First-principles data

Formula  Space group  Method  Result
MoAgZn6  Fm-3m  r2SCAN  cell volume per atom 14.5 Å^3/atom
As$_{2}$CsRh$_{2}$  I4/mmm, No. 139  r2SCAN  phonon-limited resistivity at 300 K along the most conductive direction (r2SCAN) 16.22 uOhm cm; resistivity ratio of the least conductive to the most conductive direction at the r2SCAN level 8.68; Ziman resistivity ρ$_{e}$-ph at T = 77 K (r²SCAN) 3.72 uOhm cm; phonon-limited temperature coefficient of resistivity α (r2SCAN, 300 K) 0.36 % per K; r2SCAN Drude scattering time τ at 300 K 19.8 fs; Drude plasma frequency calculated with r2SCAN 3.27 eV
GeHg$_{2}$Se  P$\bar{3}$m1, No. 164  r2SCAN+rVV10  planar-surface α$_{s}$ 46 %; −ε$_{1}$/ε$_{2}$ at 633 nm 0.28; optical reflectivity at a wavelength of 633 nm 57 %
trinickel tellurate  R3, No. 146  r2SCAN  mass density 6.42 g/cm3; energy relative to the most stable decomposition products -35 meV/atom; E$_{coh}$ per atom 4.50 eV per atom
IrGa2  Cmcm  PBEsol, Reuss's bound at 300 K  bulk modulus in the Reuss approximation at 300 K calculated with the PBEsol functional 170.4 GPa
Be$_{3}$PdS$_{4}$  P4$_{2}$/mmc, No. 131  HSE06  calculated direct gap E$_{g}$^dir 2.86 eV; mass density 3.53 g/cm3; energy relative to the most stable decomposition products 7 meV/atom
Ba$_{2}$GaIn$_{3}$  Cm, No. 8  r2SCAN  calculated E$_{g}$ 0.00 eV
BN$_{2}$NaSr  Aem2, No. 39  r2SCAN  cell volume per atom 15.5 Å^3/atom